* orthorhombic Zn6CdO7 (space group Imm2, #44), substitutional Cu on the Zn site (Cu(Zn)) (site 3 of 3), sublattice concentration 1/12: GGA-PBEsol substitution energy E_sub 2.51 eV
* chalcopyrite GaCuS2: DD-RSH-CAM theoretical largest spacing between adjacent energy levels near the Fermi level 2.713 eV, theoretical gap between the highest occupied and lowest unoccupied levels 2.713 eV; vs expt.: band gap = 2.5 eV (chalcopyrite, 298 K, direct)
* tetragonal InCuNi2(100) slab (space group I4/mmm, #139), 5.8 Å thick layer: optB88-vdW specific surface energy 1.69 J/m²
* rhombohedral Mo2TaTi2(0001) slab (space group R-3m, #166), 9.2 Å thick layer: GGA-PBEsol specific surface energy 2.50 J/m²
* BeHg2ZnSeTe3 (space group Pm): GGA-PBEsol (remark: doubtful: the gap is so narrow that the bands may be inverted) me* 0.04 m₀
* rhombohedral InCu2IrSc4 (space group R-3m, #166): GGA-PBEsol lowest Γ-point phonon frequency excluding acoustic modes (imaginary reported as negative) 61.29 cm-1
* triclinic In2SiS5 (space group P1, #1): PET-OMat-S (machine-learned potential) volume per atom 28.9 A^3/atom
* rhombohedral InZr2N(11-20) slab (space group R-3m, #166), 6.5 Å thick layer: HSE (remark: doubtful: it includes the strain energy of another functional's geometry) specific surface energy 1.70 J/m²
* tetragonal PbAgSeF(100) slab (space group P4/nmm, #129), 8.2 Å thick layer: vdW-DF3-opt2 E_vac − E_CBM 3.70 eV
* half-Heusler PdTiGe, neutral Ge antisite on the Ti site (Ge(Ti)), 24-site supercell: r2SCAN+D3(BJ)-ATM theoretical largest spacing between adjacent energy levels near the Fermi level 0.358 eV, theoretical gap between the highest occupied and lowest unoccupied levels 0.000 eV
* rhombohedral InTi3S6 (space group R-3, #148), substitutional Ni on the In site (Ni(In)), sublattice concentration 1/4: GGA-PBEsol substitution energy E_sub 0.52 eV
* rhombohedral BiBaO3, substitutional Se on the O site (Se(O)), sublattice concentration 1/18: GGA-PBEsol substitution energy E_sub 2.79 eV
* tetragonal AuRh2Zr2(100) slab (space group P4/mbm, #127), 11.0 Å thick layer: PET-OMAD-S (machine-learned potential) (remark: doubtful: the cells may differ in a second way, such as a distortion that only some of them made, so their differences needn't come from the stated change) specific surface energy 1.89 J/m²
* Ru2PtNiAl4 (space group P4mm), In substituting for Ru (14-fold site), 1 in 8: r²SCAN lattice constant a 3.042 Å, unit-cell parameter c 11.61 Å, mean dopant–neighbour distance over the 14 closest atoms 2.853 Å, relative change in volume per atom 2.011 %
* W2MoTe6 (space group P-6m2), Cr substituting for Mo, 1 in 4: HSE (remark: doubtful: it includes the strain energy of another functional's geometry) substitution energy E_sub 2.01 eV
* rhombohedral Al7P6As (space group R3m, #160), neutral vacancy on the Al sublattice (V(Al)) (site 7 of 7), 56-atom cell, μi = μi(pure element): r²SCAN formation enthalpy 5.22 eV